Fe$_4$TaSc in No. 216, neutral Sc vacancy, 24-atom host supercell, chemical potentials taken from the elemental phases; r²SCAN+rVV10; E$_{form}$ 3.90 eV
AlSb in P42/mnm, neutral He interstitial, 32-atom cell, Al-rich; HSE (remark: doubtful: it includes the strain energy of another functional's geometry); E$_{form}$ 0.42 eV
TaYN$_2$O in No. 26, neutral N vacancy (site 1 of 2), 40-atom host supercell, chemical potentials taken from the elemental phases; r²SCAN+rVV10; E$_{form}$ 3.77 eV
Bi$_2$STeI$_2$, neutral S antisite on the Te site in a sheet, 36-atom host supercell, chemical potentials taken from the elemental phases; AM05 (remark: doubtful: it includes the strain energy of another functional's geometry); E$_{form}$ -0.22 eV
La6AsP2Te3 in P-1, neutral P interstitial, 36-atom cell, from the pure elements; SCAN+rVV10 (remark: doubtful: it includes the strain energy of another functional's geometry); E$_{form}$ 1.22 eV
AgAuHf in No. 107, neutral Hf vacancy, 27-atom host supercell, chemical potentials taken from the elemental phases; GGA-PBEsol; E$_{form}$ 1.26 eV
ZrHf$_3$Sb$_2$As$_2$ in No. 156, neutral Sb antisite on the As site (next to 6 Hf), 32-atom host supercell, chemical potentials taken from the elemental phases; HSE (remark: doubtful: it includes the strain energy of another functional's geometry); E$_{form}$ 1.56 eV
CoGeTe in No. 61, neutral Co vacancy, 24-atom host supercell, chemical potentials taken from the elemental phases; LDA (remark: doubtful: it includes the strain energy of another functional's geometry); E$_{form}$ 1.92 eV